First-principles data

According to DFT-r2SCAN, Co2ZnIn (space group Pmmm, orthorhombic) has an interband ε2 (0.5 eV) of 21, an interband ε2 (0.75 eV) of 11, an interband ε2 (1 eV) of 11, an interband ε2 (1.25 eV) of 9.1, an interband ε2 (1.5 eV) of 8.0 and an interband ε2 (2 eV) of 12.

At the DFT-r2SCAN level, RhPt2 (space group P-3m1, trigonal) shows an interband ε2 (0.5 eV) of 210, an interband ε2 (0.75 eV) of 124, an interband ε2 (1 eV) of 73, an interband ε2 (1.25 eV) of 44, an interband ε2 (1.5 eV) of 35 and an interband ε2 (2 eV) of 22.

At the DFT-r2SCAN level, Y3Ir2In (space group P4/mmm) shows an interband ε2 (0.5 eV) of 54, an interband ε2 (0.75 eV) of 41, an interband ε2 (1 eV) of 32, an interband ε2 (1.25 eV) of 21, an interband ε2 (1.5 eV) of 16 and an interband ε2 (2 eV) of 13.

According to DFT-r2SCAN, HfRh6Ge4 (space group P-6m2, hexagonal) has an interband ε2 (0.5 eV) of 37, an interband ε2 (0.75 eV) of 44, an interband ε2 (1 eV) of 37, an interband ε2 (1.25 eV) of 30, an interband ε2 (1.5 eV) of 23 and an interband ε2 (2 eV) of 22.

According to r2SCAN+rVV10, Ra4Pd (space group P2/m) has an interband ε2 (0.5 eV) of 38, an interband ε2 (0.75 eV) of 25, an interband ε2 (1 eV) of 24, an interband ε2 (1.25 eV) of 22, an interband ε2 (1.5 eV) of 18 and an interband ε2 (2 eV) of 12.

At the DFT-r2SCAN level, PtAu3 (space group R-3m, rhombohedral) shows an interband ε2 (0.5 eV) of 85, an interband ε2 (0.75 eV) of 35, an interband ε2 (1 eV) of 19, an interband ε2 (1.25 eV) of 16, an interband ε2 (1.5 eV) of 14 and an interband ε2 (2 eV) of 14.

At the r2SCAN+rVV10 level, CaLa4Y3Te8 (space group R-3m, rhombohedral) shows an interband ε2 (0.5 eV) of 14, an interband ε2 (0.75 eV) of 3.9, an interband ε2 (1 eV) of 2.3, an interband ε2 (1.25 eV) of 2.0, an interband ε2 (1.5 eV) of 2.6 and an interband ε2 (2 eV) of 3.0.

At the r2SCAN+rVV10 level, rock salt LaTe (space group Fm-3m, cubic) shows an interband ε2 (3 eV) of 1.7 and an interband ε2 (5 eV) of 9.5.

According to DFT-r2SCAN, PdInSn (space group Fmmm, orthorhombic) has an interband ε2 (3 eV) of 12 and an interband ε2 (5 eV) of 6.2.

According to DFT-r2SCAN, Zr2Cr4Si5 (space group Ibam) has an interband ε2 (0.5 eV) of 55, an interband ε2 (0.75 eV) of 41, an interband ε2 (1 eV) of 35, an interband ε2 (1.25 eV) of 28, an interband ε2 (1.5 eV) of 25 and an interband ε2 (2 eV) of 21.

According to DFT-r2SCAN, Ta2GaC (space group R-3m) has an interband ε2 (0.5 eV) of 60, an interband ε2 (0.75 eV) of 49, an interband ε2 (1 eV) of 36, an interband ε2 (1.25 eV) of 25, an interband ε2 (1.5 eV) of 17 and an interband ε2 (2 eV) of 17.

According to DFT-r2SCAN, SrY2Ag2Al7 (space group R-3m, rhombohedral) has an interband ε2 (3 eV) of 15 and an interband ε2 (5 eV) of 5.6.

According to DFT-r2SCAN, LiAg (space group I4_1/amd, tetragonal) has an interband ε2 (0.5 eV) of 46, an interband ε2 (0.75 eV) of 49, an interband ε2 (1 eV) of 27, an interband ε2 (1.25 eV) of 16, an interband ε2 (1.5 eV) of 9.2 and an interband ε2 (2 eV) of 6.5.

At the DFT-r2SCAN level, BaLaAu2 (space group P2_1/m, monoclinic) shows an interband ε2 (0.5 eV) of 49, an interband ε2 (0.75 eV) of 38, an interband ε2 (1 eV) of 36, an interband ε2 (1.25 eV) of 27, an interband ε2 (1.5 eV) of 18 and an interband ε2 (2 eV) of 10.

According to DFT-r2SCAN, Nb6WSn (space group Pm-3) has an interband ε2 (3 eV) of 17 and an interband ε2 (5 eV) of 11.

At the DFT-r2SCAN level, MgZr2Zn6 (space group P6/mmm, hexagonal) shows an interband ε2 (0.5 eV) of 68, an interband ε2 (0.75 eV) of 40, an interband ε2 (1 eV) of 37, an interband ε2 (1.25 eV) of 32, an interband ε2 (1.5 eV) of 25 and an interband ε2 (2 eV) of 19.